H interstitial near the Ge(001) interface with GeO<sub>2</sub>, 1.7 Å into the amorphous GeO2 from interface 1, bonded to 1 O at charge +1, bonded to 1 H at charge -1 by TASK (remark: one site in one model; one charge is only metastable; its rebonding leaves an atom further out short of a bond; the defect moves or rebonds away from this site; the H stays a proton, with its electrons on the stack's own atoms; its depth differs with its charge; the same calculation in HSE06 missed its lab check) → thermodynamic transition level ε(0/-1) relative to the Ge valence band maximum -0.74 eV
V_O near the Al<sub>2</sub>O<sub>3</sub>/Ge(001) interface, 3.4 Å into the amorphous Al2O3 from interface 2, the lower (001) face of Ge against Al2O3, at a site bonded to 3 Al by HISS (remark: one site in one model; one charge is only metastable; a nearby site is lower; a lower state of another sort isn't counted; includes a wider rearrangement of the stack; not converged with the cell's size; a lower structure may be missing; the same calculation in HSE06 missed its lab check) → thermodynamic transition level ε(+2/+1) relative to the Ge valence band maximum 1.40 eV, thermodynamic transition level ε(+2/0) relative to the Ge valence band maximum 1.22 eV